First-principles data

Crystal & Symmetry & Case & Method & Remark & Substitution energy [eV] \\
\hline
WMoS$_{2}$Se$_{2}$ & P3m1, #156 & P at the S position (next to 3 Mo), under -1.5% of biaxial strain in the (0001) plane, 1 in 8 & r2SCAN & doubtful: it includes the strain energy of another functional's geometry & 1.94 \\
Hg$_{4}$Te$_{3}$Se & P$\bar{4}$3m, #215 & S at the Se position, 1 in 4 & PBEsol & - & 0.16 \\
ZrN & P6$_{3}$/mmc, #194 & Ti at the Zr position, 1 in 18 & r2SCAN & - & 0.59 \\
HfZrTi$_{2}$Si$_{8}$ & Cm, #8 & Ta at the Ti position, 1 in 4 & PET-OMat-S (machine-learned potential) & - & 0.66 \\
Nb$_{4}$NiSi & P4/mcc, #124 & Cu at the Ni position, 1 in 4 & PBEsol & - & 0.81 \\
Ge$_{3}$Si$_{5}$ & P3m1, #156 & Sb at the Si position (site 1 of 5), under -3% of biaxial strain in the (0001) plane, 1 in 20 & r2SCAN & doubtful: it includes the strain energy of another functional's geometry & 1.29 \\
Sn$_{2}$CGe & Cm, #8 & Ga at the Sn position (next to 1 C), 1 in 18 & r2SCAN & - & -0.68 \\
Zr$_{6}$CN$_{5}$ & P2/m, #10 & P at the N position (site 3 of 3), 1 in 10 & MACE-MPA-0 (machine-learned potential) & - & 2.31 \\
BaAl4 & I4/mmm & Rb substituting for Ba, 1 in 5 & PET-MAD-S 1.6 (machine-learned potential) & - & 1.95 \\
NbMoSSe$_{3}$ & P3m1, #156 & As at the S position, 1 in 4 & MACE-MPA-0 (machine-learned potential) & doubtful: it includes the strain energy of another functional's geometry & 2.03 \\
Cu & - & Mg substitutional, 1 in 27 & LDA & doubtful: it includes the strain energy of another functional's geometry & -0.06 \\
HfZr$_{3}$O$_{8}$ & Amm2, #38 & Nb at the Zr position (site 1 of 2), 1 in 6 & SevenNet-l3i5+D3(BJ) (machine-learned potential) & - & 3.20 \\
bcc Fe & Im$\bar{3}$m, #229 & Co substitutional, 1 in 32 & PBE & - & -0.10 \\
Hf$_{3}$CN$_{2}$ & P2/m, #10 & H at the N position (site 1 of 3), 1 in 8 & PBE & doubtful: it includes the strain energy of another functional's geometry & 2.90 \\
TiSi3O8 & Immm & P substituting for O (site 2 of 3), 1 in 24 & PW91 & doubtful: it includes the strain energy of another functional's geometry & 8.53 \\
Ga2Al2As3Sb & C2 & Si substituting for As (site 1 of 2), 1 in 12 & PET-OMat-S+D3(BJ) (machine-learned potential) & - & 1.29 \\
GaAlN$_{2}$ & Cm, #8 & P at the N position (site 2 of 6), 1 in 12 & PET-OMat-S+D3(BJ) (machine-learned potential) & - & 3.17 \\
Ge7Si3 & Cm & As substituting for Si (site 1 of 3), 1 in 9 & MACE-MPA-0 (machine-learned potential) & - & 0.02 \\
C$_{3}$Si & P3m1, #156 & As at the Si position, 1 in 9 & r2SCAN & - & 4.04 \\
ThSc$_{3}$As$_{4}$ & Pm$\bar{3}$m, #221 & La at the Th position, 1 in 4 & TPSS & doubtful: it includes the strain energy of another functional's geometry & -0.06 \\
InGa$_{3}$Se$_{4}$ & P3m1, #156 & Si at the Ga position (site 2 of 3), 1 in 12 & SevenNet-0+D3(BJ) (machine-learned potential) & - & 0.41 \\
Ga5AlN3P3 & P3m1 & C substituting for N (next to 4 Ga), 1 in 12 & WC & doubtful: it includes the strain energy of another functional's geometry & 1.30 \\
Cs2FI & P4/mbm & Te substituting for I, 1 in 8 & r2SCAN & - & 2.25 \\
HfTaC2 & P4/mmm & F substituting for C (next to 2 Hf and 4 Ta), 1 in 16 & LDA & doubtful: it includes the strain energy of another functional's geometry & -2.30 \\